{"formula": "ZnSbS₃", "sg": "C2/m", "xc": "DFT (LDA)", "lowest q = 0 optical phonon frequency ν_opt (minus sign if imaginary) [cm-1]": 39.27}
{"formula": "PdAg₃", "sg": "P6₃/mmc", "xc": "DFT-r2SCAN", "average DOS within approximately ±0.2 eV of the Fermi level [states/eV per atom]": 0.262}